crystal	symmetry	method	result
rhombohedral Ni2O14Re2TeTi	#146	r²SCAN+U+rVV10	ΔHf -1.74 eV per atom
rhombohedral Gd3O6Y (0001)	#148	DFT-r2SCAN	surface energy γ 1.28 J/m2